Calculated properties

Compound; Case; Theory; Remark; Result
germanium vacancy close to the interface between SiO₂ and Si₀.₇₅Ge₀.₂₅(110) strained to the Si lattice constant; interface 1, 2.9 Å into the Si₀.₇₅Ge₀.₂₅, site coordinated by 1 Ge and 3 Si, Fermi level at the valence-band maximum of Si₀.₇₅Ge₀.₂₅, relative to Ge; HSE06 hybrid DFT; "one site in one model; a nearby site is lower; a lower state of another sort isn't counted; not checked against measurements"; formation energy (charge +1) 3.78 eV
atomic Si adsorbed on Rh(211) precovered with 3.7 Si per nm²; 1.07 nm² cell; r2SCAN+rVV10//rev-vdW-DF2; "the same calculation in rev-vdW-DF2 missed its lab check on clean surfaces; the slab's lower magnetic state isn't used"; "formation energy (against SiH4(g) and H2(g)) -1.96 eV; change in adsorption energy from the clean surface (positive if weaker) 0.66 eV"
interstitial O near the interface of monoclinic HfO2(001) on amorphous SiO2; 5.5 Å into the amorphous SiO2 from interface 1, bonded to 1 O at charge +2, bonded to 2 Si at charge -2, Fermi level at the VBM of monoclinic HfO2, against O2 molecules; r2SCAN meta-GGA; "one site in one model; its depth differs with its charge; not checked against measurements"; formation energy (charge +1) 0.19 eV
F_O in amorphous In-Ga-Zn-O (In:Ga:Zn = 5:1:6); on an O site originally bonded to Zn (1.97 Å), In (2.05 Å), In (2.12 Å), Zn (2.33 Å), EF at the CBM, referenced to ½F₂ and ½O₂; HISS; "a learned potential made the glass; not checked against measurements; one site in one model; includes a lasting rearrangement of the glass"; formation energy (charge +1) -0.82 eV